CsYIn2I6 in R3 by DFT-PBEsol => bulk modulus 11 GPa
YInAl2N4 in I-4 by DFT-PBEsol => bulk modulus 157 GPa
Cd4ZnS3Se2 in R3m, #160 by Stillinger-Weber (force field) => bulk modulus 62 GPa
HfInS2 in R-3m by DFT-PBEsol => bulk modulus 42 GPa
Ti3Nb3Pt2 in Pmm2, #25 by MACE-MPA-0 (machine-learned potential) => bulk modulus 197 GPa
Hf2Ti2CN3 in P4mm, #99 by PET-OMat-S (machine-learned potential) => bulk modulus 248 GPa
YScCSe in P-6m2, #187 by DFT-PBEsol => bulk modulus 113 GPa
BaPdTe in P-6m2, #187 by rev-vdW-DF2 => bulk modulus 52 GPa
TiSi4C5 in P3m1 by PET-MAD-S 1.6 (machine-learned potential) => bulk modulus 197 GPa
BaZn2GeGa in I4mm, #107 by DFT-HSE06 => bulk modulus 54 GPa
V2NbFe in Fm-3m, #225 by SevenNet-0 (machine-learned potential) => bulk modulus 209 GPa
LuSc3Ti2Co6 in Cm, #8 by MACE-MPA-0 (machine-learned potential) => bulk modulus 117 GPa
AgPt5 in C2/m by PET-OMat-S (machine-learned potential) => bulk modulus 209 GPa
Pd3Cu2In in P-6m2, #187 by PET-OMat-S (machine-learned potential) => bulk modulus 123 GPa
L12 VNi3 in Pm-3m, #221 by SevenNet-l3i5 (machine-learned potential) => bulk modulus 219 GPa
CaMgAgAlS4 in I-4, #82 by PET-OMAD-S+D3(BJ) (machine-learned potential) => bulk modulus 61 GPa
MgAl2Se4 in I-42m, #121 by DFT-r2SCAN => bulk modulus 41 GPa
CoNiCu in Imm2, #44 by DFT-PBEsol => bulk modulus 210 GPa
La6TlIn3 in Pmm2, #25 by DFT-PBEsol => bulk modulus 46 GPa
VRh2Ir in Ama2, #40 by DFT-PBEsol => bulk modulus 310 GPa
Y2ZnIn in P4/mmm by MACE-MPA-0 (machine-learned potential) => bulk modulus 58 GPa
CaMg2H6 in P4/mmm by DFT-PBEsol => bulk modulus 45 GPa
SrBeSbH in P3m1, #156 by DFT-PBEsol => bulk modulus 53 GPa
Na3ClBr2 in P-3m1 by MACE-MPA-0 (machine-learned potential) => bulk modulus 20 GPa